DFT results

Task: estimate the r²SCAN+rVV10 result for cubic antiperovskite Ca3SbN.
Answer: shear elastic modulus 56 GPa and modulus of elasticity 130 GPa